[WC] Li2MgBr2Cl2 [Cmmm]: transverse acoustic velocity v_T in polycrystalline form = 2.213 km s⁻¹, Debye temperature (elastic) = 264.2 K
[GGA-PBEsol] W-Fe compound WFe₄ [I4/mmm] (remark: without LO-TO splitting): highest-frequency Γ mode without LO–TO splitting = 304 cm^-1
[LDA] Pb3SnSe4 [R-3m], -1% biaxial strain in the (0001) plane: V/N = 26.4 Å3/atom
[GGA-PBEsol] TaIrGe [F-43m]: modulus of rigidity (Hill average) = 81.28 GPa, VRH-averaged elastic modulus E = 216.8 GPa, elastic tensor component C11 = 295.1 GPa, elastic tensor component C12 = 177.9 GPa, elastic tensor component C44 = 101.2 GPa